Computed values

1. LiFe2SbO6 [Cmc21, orthorhombic]: r2SCAN+U (remark: not an altermagnet) spin polarisation of the current along its most favourable direction 0.00 %, max. AM spin splitting 0.00 eV, average altermagnetic (AM) splitting of opposite-spin bands 0.000 eV
2. FePtSi [Pnma]: DFT-r2SCAN spin polarisation of the current along its most favourable direction 27 %, max. AM spin splitting 0.49 eV, average altermagnetic (AM) splitting of opposite-spin bands 0.069 eV, altermagnetic (AM) stabilisation energy ΔE = min(E_non-AM) − min(EAM) 2.2 meV per magnetic atom
3. Li2Fe3O5 [Cmcm]: r2SCAN+U spin polarisation of the current along its most favourable direction 0.00 %, max. AM spin splitting 0.00 eV, average altermagnetic (AM) splitting of opposite-spin bands 0.000 eV
4. TaV2O6 [Pc, monoclinic]: r2SCAN+U (remark: not an altermagnet) spin polarisation of the current along its most favourable direction 0.00 %, max. AM spin splitting 0.00 eV, average altermagnetic (AM) splitting of opposite-spin bands 0.000 eV